Calculated properties

PET-MAD-S 1.6 (machine-learned potential) gives LuNiIn2 intermetallic (No. 63) ((001)-plane biaxial strain: -1.2%) a strain energy of 1.366 meV atom⁻¹ and a mean in-plane stress (negative in compression) of -0.911 GPa.
MACE-MPA-0+D3(BJ) (machine-learned potential) predicts that InSeCl7 (No. 1) (P = 1 GPa) has a volume of 27.2 Å^3/atom.